* ZnMgSe$_{2}$ (space group No. 156), $\mathrm{Cu_{Zn}}$, 1 in every 9 substituted: r2SCAN ΔE$_{sub}$ 2.00 eV
* Ti$_{6}$CN$_{5}$ (space group No. 10), $\mathrm{Mo_{Ti}}$ (site 2 of 4), 1 in every 12 substituted: PBE ΔE$_{sub}$ 2.94 eV
* SnGa$_{3}$ (space group No. 8), $\mathrm{Zn_{Ga}}$ (site 1 of 3), 1 in every 24 substituted: PBEsol ΔE$_{sub}$ 0.04 eV
* MoTiS$_{2}$Te$_{2}$ (space group No. 187), $\mathrm{Br_{S}}$, 1 in every 8 substituted: rev-vdW-DF2 ΔE$_{sub}$ 1.17 eV
* GaTlSeTe (space group No. 160), $\mathrm{Br_{Te}}$, 1 in every 7 substituted: r²SCAN+D3(BJ) ΔE$_{sub}$ 0.55 eV
* sinoite (Si$_{2}$N$_{2}$O), $\mathrm{Cl_{O}}$, 1 in every 6 substituted: PBE (remark: doubtful: it includes the strain energy of another functional's geometry) ΔE$_{sub}$ 6.16 eV
* Ge$_{2}$STe (space group No. 8), $\mathrm{In_{Ge}}$ (site 4 of 4), 1 in every 16 substituted: PBE (remark: doubtful: it includes the strain energy of another functional's geometry) ΔE$_{sub}$ -0.01 eV
* orthorhombic RuB$_{2}$, $\mathrm{Co_{Ru}}$, 1 in every 8 substituted: SevenNet-0 (machine-learned potential) ΔE$_{sub}$ 0.16 eV
* Cs2ClBr (space group R-3m), I substituting for Br, 1 in 7: r2SCAN (remark: doubtful: it includes the strain energy of another functional's geometry) ΔE$_{sub}$ 0.52 eV
* MoWS$_{2}$Se$_{2}$ (space group No. 156), $\mathrm{Fe_{W}}$, 1 in every 4 substituted: PBE+D3(BJ) ΔE$_{sub}$ 2.26 eV
* SnGe$_{2}$O$_{6}$ (space group No. 5), $\mathrm{Ag_{Sn}}$, 1 in every 4 substituted: PET-OMat-S (machine-learned potential) ΔE$_{sub}$ 7.05 eV
* Ge$_{3}$Si (space group No. 156), $\mathrm{P_{Ge}}$ (site 5 of 6), 1 in every 24 substituted: PBEsol ΔE$_{sub}$ 0.19 eV
* InGa3As4 (space group P-43m), Cd substituting for Ga, 1 in 12: r2SCAN (remark: doubtful) ΔE$_{sub}$ 0.98 eV
* willemite-II Si$_{3}$N$_{4}$ (space group No. 220), $\mathrm{O_{N}}$, 1 in every 16 substituted: revPBE+D3(BJ) (remark: doubtful: it includes the strain energy of another functional's geometry) ΔE$_{sub}$ 1.14 eV
* NbFeSe$_{4}$ (space group No. 187), $\mathrm{Ni_{Fe}}$, 1 in every 4 substituted: SevenNet-l3i5 (machine-learned potential) (remark: doubtful: it includes the strain energy of another functional's geometry) ΔE$_{sub}$ 0.17 eV
* Ga$_{2}$In$_{2}$AsSb$_{3}$ (space group No. 1), $\mathrm{Al_{Ga}}$ (next to 4 Sb), 1 in every 8 substituted: WC (remark: doubtful: it includes the strain energy of another functional's geometry) ΔE$_{sub}$ -0.04 eV
* zinc-blende BP (space group No. 216), $\mathrm{Se_{P}}$, 1 in every 27 substituted: PET-OMat-S (machine-learned potential) ΔE$_{sub}$ 1.70 eV
* fluorite-type Al$_{2}$Pt (space group No. 225), $\mathrm{Sn_{Al}}$, 1 in every 16 substituted: PBEsol ΔE$_{sub}$ 0.71 eV
* Bi$_{3}$Se$_{4}$ (space group No. 166), $\mathrm{Sb_{Bi}}$ (site 1 of 2), 1 in every 12 substituted: PET-OMat-S (machine-learned potential) (remark: doubtful: it includes the strain energy of another functional's geometry) ΔE$_{sub}$ 0.25 eV
* Mg$_{2}$AsH (space group No. 123), $\mathrm{Ge_{As}}$, 1 in every 8 substituted: PET-MAD-S 1.6 (machine-learned potential) ΔE$_{sub}$ 1.69 eV
* GaNO$_{4}$ (space group No. 82), $\mathrm{Sn_{Ga}}$, 1 in every 4 substituted: PBE+D3(BJ) (remark: doubtful: it includes the strain energy of another functional's geometry) ΔE$_{sub}$ 1.96 eV
* TiSeTe (space group No. 187), $\mathrm{P_{Te}}$, 1 in every 8 substituted: optB88-vdW (remark: doubtful: it includes the strain energy of another functional's geometry) ΔE$_{sub}$ 0.34 eV
* Ge$_{3}$SiC (space group No. 160), $\mathrm{Sb_{Si}}$ (site 1 of 2), 1 in every 8 substituted: PBEsol ΔE$_{sub}$ 1.24 eV
* Ni$_{4}$GeSi$_{3}$ (space group No. 146), $\mathrm{Sb_{Ge}}$, 1 in every 4 substituted: r2SCAN ΔE$_{sub}$ 1.65 eV